Simulation summary

formula; symmetry; theory; net magnetic moment μ [μB/atom]
Cs3Mo2Br9; R3m; r2SCAN+U; 0.00